{"formula": "monoclinic ordered Cs₁.₂₅K₀.₇₅S₀.₅Se₀.₅", "sg": "#8", "case": "+2.4% uniaxial strain along [100]", "xc": "GGA-PBEsol", "static dielectric constant": 7}
{"formula": "NaBr", "sg": "P42/mnm", "expt.": "NaBr (Fm-3m): static permittivity 6.28", "xc": "GGA-PBEsol", "static dielectric constant": 4}
{"formula": "Au2ZnSiSe2Te2", "sg": "C2", "xc": "GGA-PBEsol", "static dielectric constant": 15}
{"formula": "tetragonal Li₂BeSiTe₄", "sg": "#82", "case": "at 2 GPa", "xc": "GGA-PBEsol", "static dielectric constant": 9}
{"formula": "monoclinic Ca₆Te₂S₃Se", "sg": "#5", "xc": "GGA-PBEsol", "static dielectric constant": 14}
{"formula": "NbVO5", "sg": "Ama2", "case": "+2.4% biaxial strain in the (001) plane", "xc": "GGA-PBEsol", "static dielectric constant": 12}
{"formula": "CaSrICl3", "sg": "R3m", "xc": "r2SCAN meta-GGA", "static dielectric constant": 7}
{"formula": "LaAgMo2O8", "sg": "I-4", "case": "-1.5% biaxial strain in the (001) plane", "xc": "r2SCAN meta-GGA", "static dielectric constant": 13}
{"formula": "cubic K₂HfTeO₆", "sg": "#225", "xc": "r2SCAN meta-GGA", "static dielectric constant": 16}
{"formula": "monoclinic ordered Mg₀.₂₅Zn₁.₇₅SO", "sg": "#8", "xc": "GGA-PBEsol", "remark": "doubtful", "static dielectric constant": 10}
{"formula": "YGa2AlN4", "sg": "Pmm2", "case": "on the lattice of ScGa2AlN4", "xc": "r2SCAN meta-GGA", "static dielectric constant": 10}
{"formula": "rhombohedral ordered Sc₀.₅In₀.₂₅Ga₀.₂₅N", "sg": "#160", "xc": "GGA-PBEsol", "static dielectric constant": 48}
{"formula": "orthorhombic Al₂AsSbO₈", "sg": "#65", "xc": "DFT-LDA", "static dielectric constant": 11}
{"formula": "rhombohedral ordered Hg₀.₂₅Mg₀.₇₅Te₀.₂₅Se₀.₇₅", "sg": "#160", "xc": "GGA-PBEsol", "remark": "doubtful", "static dielectric constant": 10}
{"formula": "monoclinic Mg₂SnPbS₂Se₂", "sg": "#8", "case": "+2% uniaxial strain along [001]", "xc": "GGA-PBEsol", "remark": "doubtful", "static dielectric constant": 50}
{"formula": "In2Si2O7", "sg": "C2/m", "case": "-2.4% uniaxial strain along [010]", "xc": "r2SCAN meta-GGA", "static dielectric constant": 9}
{"formula": "monoclinic KTlS₅", "sg": "#8", "case": "on the lattice of RbTlS5", "xc": "r2SCAN meta-GGA", "static dielectric constant": 9}
{"formula": "Li3ClI2", "sg": "Imm2", "case": "+1.5% biaxial strain in the (001) plane", "xc": "r2SCAN meta-GGA", "static dielectric constant": 5}
{"formula": "rhombohedral MgZn₂In₂O₆", "sg": "#160", "xc": "GGA-PBEsol", "remark": "doubtful", "static dielectric constant": 13}
{"formula": "monoclinic Ba₂BiSbO₆", "case": "+2% uniaxial strain along [100]", "xc": "r2SCAN meta-GGA", "static dielectric constant": 33}
{"formula": "TiAuAl", "sg": "F-43m", "xc": "GGA-PBEsol", "remark": "doubtful", "static dielectric constant": 29}
{"formula": "MgTe", "sg": "F-43m", "case": "+2.4% biaxial strain in the (001) plane, other dimensions held", "expt.": "unstrained MgTe (β, wurtzite, P63mc): static permittivity 6.1", "xc": "GGA-PBEsol", "static dielectric constant": 8}
{"formula": "monoclinic ordered K₀.₂₅Na₀.₂₅Li₀.₅BeSb₀.₂₅P₀.₇₅", "sg": "#8", "xc": "r2SCAN meta-GGA", "remark": "doubtful", "static dielectric constant": 12}
{"formula": "tetragonal ordered NaAl₀.₅Ga₀.₅Se₂", "sg": "#121", "xc": "GGA-PBEsol", "static dielectric constant": 13}
{"formula": "monoclinic Ca₂Ti₂SnO₈", "sg": "#12", "xc": "GGA-PBEsol", "static dielectric constant": 28}
{"formula": "rhombohedral ordered Mg₀.₂Zn₀.₈O", "sg": "#160", "xc": "GGA-PBEsol", "remark": "doubtful", "static dielectric constant": 9}
{"formula": "rhombohedral Li₅HF₄", "sg": "#166", "case": "+3% biaxial strain in the (0001) plane", "xc": "GGA-PBEsol", "static dielectric constant": 12}
{"formula": "tetragonal Cs₂PbCl₂At₂", "sg": "#139", "case": "-1% uniaxial strain along [110]", "xc": "r2SCAN meta-GGA", "static dielectric constant": 11}
{"formula": "rhombohedral CaY₂TiO₆", "sg": "#146", "case": "on the lattice of CaIn2TiO6", "xc": "r2SCAN meta-GGA", "static dielectric constant": 16}
{"formula": "rhombohedral CsTlO₂", "sg": "#166", "case": "-0.75% biaxial strain in the (0001) plane", "xc": "GGA-PBEsol", "static dielectric constant": 16}
{"formula": "Be2Zn3Se4Te", "sg": "Imm2", "xc": "r2SCAN meta-GGA", "static dielectric constant": 9}
{"formula": "trigonal KMgTeI", "sg": "#156", "xc": "GGA-PBEsol", "static dielectric constant": 7}